r2SCAN run on Ga10Mg3Ge3P16 in #218 finished: bulk modulus = 81 GPa
PBEsol run on BaAg in Cmcm finished: shear modulus = 12 GPa, Young's modulus = 31 GPa
r2SCAN run on Mg3AsN in #62 finished: volume = 14.8 Å³ per atom
r2SCAN run on Zn4Ir7Ge6 in #229 finished: volume = 15.2 Å³ per atom
r2SCAN run on CsAg2VSe3S in Ama2 finished: formation energy = -0.78 eV per atom
r2SCAN run on BaB4O7 in Pmn21 finished: shear modulus = 129 GPa, Young's modulus = 308 GPa
r2SCAN run on Ta2N3 in #63 finished: formation energy = -1.09 eV per atom
r²SCANh run on AgInGa14O24 in P1 finished: calculated band gap with spin-orbit coupling = 1.45 eV, density = 6.08 g/cm³, energy above competing phases = 49 meV/atom
r2SCAN run on Al7Cu24Sb in #44 finished: shear modulus = 56 GPa, Young's modulus = 148 GPa
r²SCAN+rVV10 run on scandium(III) sulfide in #11 finished: volume = 21.4 Å³ per atom
r²SCAN+rVV10 run on Zn8Cd7GdAsTe7Se8 in #8, (010) face finished: surface energy = 0.56 J/m²
r2SCAN run on AlAu2OsHf3 in #63 finished: volume = 18.1 Å³ per atom